Simulation summary

[r2SCAN molecular dynamics] free monolayer of h-BN, one impact of a neutral 5 eV H atom, incident along the normal, on a line that passes 0.71 Å from B at the top and 0.73 Å from N at the top, slab at 0 K, depths below the host's highest atom, negative above it (remark: one trajectory, not a mean): depth z of the projectile 0.3 fs into the simulation = -2.76 Å, depth z of the projectile 2.3 fs into the simulation = -2.13 Å, depth z of the projectile 4.4 fs into the simulation = -1.50 Å, depth z of the projectile 6.7 fs into the simulation = -0.88 Å, depth z of the projectile 8.5 fs into the simulation = -0.63 Å, depth z of the projectile 11.5 fs into the simulation = -0.99 Å
[PBEsol on HSE06 geometries] AlN, Ni dopant on an Al site, charge -2, spin 1/2, about Cs symmetry, nucleus: Al with 4 N at 1.83 to 1.91 Å, 3.1 Å from the atom with the most spin, mean of 2 alike (remark: the isotropic part lacks core polarization): a_iso(²⁷Al) = 6.38 MHz, ²⁷Al anisotropic hyperfine constant b (A∥ = a + 2b) = 0.73 MHz
[r2SCAN meta-GGA] indium zinc oxide (amorphous, 1 In per 5 Zn), Zn atom (bonded to 4 O; 3.12 Å from the defect) at an O vacancy holding one H (charge +1; as H on metal; the missing O was bonded to 4 Zn; nearest metals Zn at 1.9 Å, Zn at 2.0 Å, Zn at 2.1 Å, Zn at 3.1 Å and Zn at 3.1 Å) (remark: such values missed their lab check; a learned potential made the glass): zinc-67 quadrupolar coupling C_Q = 21.3 MHz, EFG asymmetry parameter η = 0.73
[RPBE//r2SCAN+rVV10] initially bare Au(100), after adsorbing 5.9 H per nm², reaction H(g) → H(surface), 1.34 nm² cell (remark: r2SCAN+rVV10 missed its lab check): ΔEr averaged over coverage from 0 to this value = -2.06 eV